Within r²SCAN with HSE06 band edges, NiSi on Si(001), with segregated Mo (remark: this method failed its lab check) is found to have a φ_Bn of 0.60 eV and a φ_Bp of 0.52 eV.
P-4m2 Ga2AsP(100) [zincblende (110)] deposited on I41/amd ThCl4(100) was studied in r²SCAN+rVV10, where its work per unit area to separate the interface into two free surfaces equals 0.35 J m-2, its shortest nearest-neighbor distance across the interface equals 2.37 Å and its dipole-induced potential shift at the interface equals -0.70 eV.
Fm-3m LaMg3(100) on R-3m Bi2Te2S(0001) was studied in r²SCAN+rVV10 (remark: this method failed a lab check: work of separation), where its work per unit area to separate the interface into two free surfaces equals 1.76 J m-2.
Im-3m Ra(110) on Ama2 Sr2SnS4(100) was studied in r²SCAN+rVV10, where its shortest nearest-neighbor distance across the interface equals 2.99 Å and its dipole-induced potential shift at the interface equals -0.46 eV.
Within HSE06, the I-42d AgInTe2(110)/P-4m2 HgCdTe2(112) [zincblende (110)] interface, lattice match 3 (remark: not checked against measurements) is found to have a band offset VBM(AgInTe2) − VBM(HgCdTe2) of 0.09 eV and a band offset CBM(AgInTe2) − CBM(HgCdTe2) of 0.44 eV.
Within r²SCAN with HSE06 band edges, a Pt5Ga3 contact on Si(100) (remark: this method failed its lab check) is found to have a φ_Bn of 0.61 eV and a φ_Bp of 0.51 eV.
Within r²SCAN+rVV10, Immm Rb2PtS2(011) on P3121 Te(10-10) is found to have a work per unit area to separate the interface into two free surfaces of 0.41 J m-2, a shortest nearest-neighbor distance across the interface of 3.18 Å and a dipole-induced potential shift at the interface of -1.70 eV.
a Ti contact on Si(110) was studied in r2SCAN, where its specific interfacial energy equals -1.31 J m-2.
Within r²SCAN+rVV10, P-6m2 TaN(10-10) deposited on C2/c SrAl4O7(100) (remark: this method failed a lab check: work of separation) is found to have a work per unit area to separate the interface into two free surfaces of 0.77 J m-2.
Fm-3m HfN(100) deposited on Pm-3m TbMg(110) was studied in r²SCAN+rVV10, where its work per unit area to separate the interface into two free surfaces equals 2.36 J m-2, its shortest nearest-neighbor distance across the interface equals 2.35 Å and its ΔΦ (HfN relative to TbMg) equals -1.50 eV.
amorphous Ti0.6Nb0.4O2.2 on 4H-SiC was studied in r²SCAN with hybrid band edges (remark: a learned potential made the glass), where its valence band offset (barrier for holes) equals 2.191 eV.
the R-3m KPrO2(0001)/Imma Zn2SnO4(101) [spinel (111)] interface was studied in r²SCAN+rVV10 with HSE06 band edges (remark: 4f levels left out), where its band offset VBM(KPrO2) − VBM(Zn2SnO4) equals 1.26 eV and its band offset CBM(KPrO2) − CBM(Zn2SnO4) equals 3.47 eV.
interfacial Be occupying the Ga site in the HfN(111)/GaN(0001) junction (2D concentration of 0.71×10¹⁴ atoms per cm²) was studied in r2SCAN (remark: another sort of site lies lower; the reference site may not be converged; an idealized interface; this method failed its lab check on Si and Ge), where its ΔE_seg (GaN bulk → interface) equals -0.33 eV.
Within r2SCAN, a TiGe2 contact on Si(111) is found to have a specific interfacial energy of 0.94 J m-2.
the R-3m Ca2PI(10-14)/F-43m TiPtSn(100) interface was studied in r²SCAN+rVV10 with HSE06 band edges, where its band offset VBM(Ca2PI) − VBM(TiPtSn) equals -1.39 eV and its band offset CBM(Ca2PI) − CBM(TiPtSn) equals -0.27 eV.
P63/mmc CrSb(10-11) deposited on Pm-3m RbMnF3(100) was studied in r²SCAN+rVV10 (remark: this method failed a lab check: work of separation), where its work per unit area to separate the interface into two free surfaces equals 0.95 J m-2.
Within r²SCAN+rVV10 with HSE06 band edges, the R-3m BaGeF6(10-10)/Fd-3m Lu2Ti2O7(100) interface is found to have a band offset VBM(BaGeF6) − VBM(Lu2Ti2O7) of -3.16 eV and a band offset CBM(BaGeF6) − CBM(Lu2Ti2O7) of 1.12 eV.
crystalline AlNb on amorphous Al2O3 with 7 O/nm² between them was studied in r2SCAN (remark: a learned potential made the glass), where its work function of the separated electrode equals 4.306 eV and its work of separation with slabs frozen at the interface geometry equals 2.096 J m-2.
Within HSE06, Si→Bi substitution at the NiSi(212)/Si(001) junction interface (2D concentration of 1.69×10¹⁴ atoms per cm²) (remark: a lone dopant may differ; an idealized interface; the same calculation in r2SCAN failed its lab check) is found to have a dopant-induced shift of the electron Schottky barrier of -0.22 eV.
Within HSE06+SOC, In0.5625Ga0.4375P/In0.3125Ga0.6875P on GaAs(001) is found to have a band offset CBM(In0.3125Ga0.6875P) − CBM(In0.5625Ga0.4375P) of 0.157 eV, a band offset VBM(In0.5625Ga0.4375P) − VBM(In0.3125Ga0.6875P) of -0.032 eV, a calculated band gap of In0.5625Ga0.4375P of 1.835 eV and a calculated band gap of In0.3125Ga0.6875P of 1.960 eV.
Within r²SCAN+rVV10, P4/mmm TaRu(110) deposited on R-3m RbLaO2(10-14) (remark: this method failed a lab check: work of separation) is found to have a work per unit area to separate the interface into two free surfaces of 1.72 J m-2.
I-4 Ti3Ge(100) on I4/mcm Fe2B(001) was studied in r²SCAN+rVV10, where its work per unit area to separate the interface into two free surfaces equals 4.42 J m-2, its shortest nearest-neighbor distance across the interface equals 2.16 Å and its ΔΦ (Ti3Ge relative to Fe2B) equals -1.54 eV.
Within r²SCAN+rVV10, P63/mmc BN(0001) deposited on graphene (remark: this method missed its lab check) is found to have an out-of-plane static ε_r of the film of 3.26.
Mo_Co at the CoSi2(110)/Si(110) interface (2D concentration of 1.59×10¹⁴ atoms per cm²) was studied in r2SCAN (remark: another sort of site lies lower; an idealized interface; this method failed its lab check), where its Schottky barrier height for electrons equals 0.29 eV and its hole barrier height equals 0.49 eV.